{"compound": "single Ni_Si defect 2.5 Å beneath the Si-terminated t-MoSi2(112) surface", "method": "rev-vdW-DF2", "Ni height above the topmost atoms of the clean surface [Å]": -2.38, "Ni offset from the lattice site [Å]": 0.13, "distance between Ni and the closest Si atom [Å]": 2.29, "distance between Ni and the closest Mo atom [Å]": 2.67, "partial charge on Ni from Bader analysis [e]": -0.35, "max. host atom displacement [Å]": 0.20}
{"compound": "reaction Ni(iPr-dad)2* → Ni(CH3CH(CH3)NCHCHNC(CH3)CH3)(iPr-dad)* + H* on Ni/Si-terminated NiSi(111) precovered with 13.0 Si per nm²", "system": "1.54 nm² cell, iPr-dad: 1,4-diisopropyl-1,4-diazabutadiene", "method": "rev-vdW-DF2", "remark": "the search may have missed a lower arrangement of the layer", "breaking C-H bond distance at the TS [Å]": 1.55, "modulus of the imaginary harmonic frequency of the transition structure on a rigid slab [1/cm]": 616, "net Bader charge of the adsorbate at the transition state [e]": -0.58, "zero-point energy correction to the forward activation energy [eV]": -0.17}
{"compound": "bilayer of a-HfO2 on top of a-SiO2", "system": "O atom (bonded to 1 H at 0.97 Å and 3 Hf at 2.15 to 2.33 Å; bonded to the added H; 4.4 Å into the amorphous HfO2 from the interface) at interstitial H (charge +1; 4.6 Å into the amorphous HfO2 from the interface) in a stack", "method": "HSE06 ΔSCF", "remark": "atoms' shifts narrowly missed their lab check; one small model of the interface", "ΔBE (O 1s, same atom, with defect minus without) [eV]": 2.55}
{"compound": "H-covered Ge(111)", "system": "reaction SiH2Cl2(g) + H* → SiHCl2* + H2(g) (exchange with a surface group; the two bonds swap partners) at a surface Ge atom, in-plane supercell area 1.25 nm²", "method": "RPBE//r2SCAN+rVV10", "remark": "not checked against measurements", "activation energy from the adsorbed state [eV]": 2.33, "apparent activation energy (TS relative to the separated reactants) [eV]": 2.54, "reverse activation energy from the adsorbed products [eV]": 2.44, "overall activation energy, largest rise from any state to a later one, with desorption included [eV]": 2.54}